Calculated properties

Q: What does PBEsol give for monoclinic ordered Ge1.5SnSi0.5N4 (space group No. 6) (remark: doubtful)?
A: The formation enthalpy is -0.20 eV atom⁻¹.

Q: What does LDA give for orthorhombic AlGaNP (space group No. 25) (remark: doubtful: it includes the strain energy of another functional's geometry)?
A: The formation enthalpy is -0.64 eV atom⁻¹.